First-principles data

* OH-terminated amorphous SiO₂ (4.1 OH nm⁻²), reaction O-H* + AlMe2(OiPr) → O-AlMe2* + iPrOH (AlMe2(OiPr) = isopropoxodimethylaluminium) at a full inhibitor layer of bis(dimethylamino)dimethylsilane (bound by SiMe2(NMe2)2 + H* → SiC4H12N* + C2H7N; 2.1 per nm²), 1.45 nm² supercell, gas pressure 10 Pa: transition-state theory on ωB97M-V//r2SCAN+rVV10 (remark: not checked against measurements; from a constrained structure, not a true saddle; one patch of a glass that a learned potential made; the slab has a lower form; the top may be a constrained point on the way into the layer; with estimated vibrations) log k (base 10, k in s⁻¹) for the surface reaction from the adsorbed state at 250 °C 6.5, log10 kr (reverse reaction, kr in s⁻¹) at 250 °C 6.1
* amorphous HfO2 with 6.7 OH per nm², reaction HfI4 → HfI4* (between the inhibitors) at a full inhibitor layer of (dimethylamino)trimethylsilane (bound by SiMe3(NMe2) + H* → SiC3H9* + C2H7N; 2.5 per nm²), less one molecule per cell,, 1.19 nm² cell, gas at 10 Pa: transition-state theory on optB88-vdW//r2SCAN+rVV10 (remark: not checked against measurements; a higher saddle may lie on the way; a lower path may exist; from a constrained structure, not a true saddle; one patch of a glass that a learned potential made; the top may be a constrained point on the way into the layer; with estimated vibrations) log k (base 10, k in s⁻¹) for the surface reaction from the adsorbed state at 250 °C 5.3
* clean (111) facet of Cu, reaction [C6H6N]* + TiI4 → I* + [C6H6N]TiI3 at a full inhibitor layer of aniline (bound by aniline → C6H6N* + ½ H2; 5.4 per nm²), 1.48 nm² supercell, gas pressure 10 Pa: transition-state theory on rev-vdW-DF2//r2SCAN+rVV10 (remark: not checked against measurements; a lower path may exist; from a constrained structure, not a true saddle; with estimated vibrations) log k (base 10, k in s⁻¹) for the surface reaction from the adsorbed state at 400 °C -34.5
* clean (110) facet of W, reaction C6H9* + H2O → BuCCH + OH* at a full inhibitor layer of 1-hexyne (bound by BuCCH → C6H9* + ½ H2; 5.4 per nm²), 1.48 nm² supercell, gas pressure 10 Pa: transition-state theory on optB88-vdW//r2SCAN+rVV10 (remark: r2SCAN+rVV10 missed its lab check on layers' densities and losses; with estimated vibrations) log k (base 10, k in s⁻¹) for the surface reaction from the adsorbed state at 250 °C 7.8
* bare TiN(100) slab, reaction RuCpEt(CO)2 → Ru(C5H5)Et(CO)* + CO* (RuCpEt(CO)2 = dicarbonyl(cyclopentadienyl)(ethyl)ruthenium) at a full inhibitor layer of butanethiol (bound by BuSH → C4H9S* + ½ H2; 5.6 per nm²), less one molecule per cell,, 1.78 nm² supercell, gas pressure 10 Pa: transition-state theory on optB88-vdW//r2SCAN+rVV10 (remark: not checked against measurements; a higher saddle may lie on the way; a spectator ligand has slipped on or left its metal; an unconfirmed saddle; its electronic state is in doubt; the inhibitors move aside, over an unknown barrier; the reference layer relaxed to a lower form; with estimated vibrations) log k (base 10, k in s⁻¹) for the surface reaction from the adsorbed state at 250 °C -15.6
* bare Ru(0001), reaction Ru(acac)3 → Ru(acac)2* + acac* (Ru(acac)3 = tris(acetylacetonato)ruthenium) at a full inhibitor layer of butanethiol (bound by BuSH → C4H9S* + ½ H2; 5.7 per nm²), 1.57 nm² cell, gas at 10 Pa: transition-state theory on optB88-vdW//r2SCAN+rVV10 (remark: not checked against measurements; a surface atom is drawn up, over an unknown barrier; from a constrained structure, not a true saddle; with estimated vibrations) log k (base 10, k in s⁻¹) for the surface reaction from the adsorbed state at 250 °C -54.2